{"compound": "K2Na8O5", "space_group": "I4/m, no. 87", "system": "metal: Na", "method": "DFT (r2SCAN)", "lower limit of the electrochemical stability window vs. Na [V]": 0.28, "Q_red (first step, Na uptake) [mAh/g]": 157, "upper limit of the electrochemical stability window vs. Na [V]": 1.42, "Qox (first step, Na extraction) [mAh/g]": 157}
{"compound": "Na2TiSbO5F", "space_group": "Pc, no. 7", "system": "metal: Na", "method": "DFT (r2SCAN)", "lower limit of the electrochemical stability window vs. Na [V]": 2.08, "Q_red (first step, Na uptake) [mAh/g]": 43, "upper limit of the electrochemical stability window vs. Na [V]": 3.55, "Qox (first step, Na extraction) [mAh/g]": 57}
{"compound": "NaAgF2", "space_group": "Fd-3m, no. 227", "system": "metal: Na", "method": "DFT (r2SCAN)", "lower limit of the electrochemical stability window vs. Na [V]": 3.97, "Q_red (first step, Na uptake) [mAh/g]": 40, "upper limit of the electrochemical stability window vs. Na [V]": 4.15, "Qox (first step, Na extraction) [mAh/g]": 79}
{"compound": "Na5Mg3Mn2Se10", "space_group": "C2/m, no. 12", "system": "metal: Na", "method": "DFT (r2SCAN)", "lower limit of the electrochemical stability window vs. Na [V]": 1.96, "Q_red (first step, Na uptake) [mAh/g]": 25, "upper limit of the electrochemical stability window vs. Na [V]": 1.96, "Qox (first step, Na extraction) [mAh/g]": 37}